First-principles data

With the study of a defect (r2SCAN, against HSE06's band edges), we obtain for Al on the Ti site (Al_{Ti}) in BaTi5O11 (barium pentatitanate) (space group P21/c) a ΔE_f of the defect at midgap under optimal growth conditions for its formation of 0.37 eV.
Calculations on F in an interstitial position (F_{i}) in ordered In1.5Ga0.5O3 (space group Ia-3) with the study of a defect (r2SCAN, against HSE06's band edges, with one trapped carrier's self-interaction removed) yield a ΔE_f of the defect at midgap under optimal growth conditions for its formation of 1.57 eV and an energy to form the interstitial from its elemental reservoir at a mid-gap Fermi level of -1.27 eV.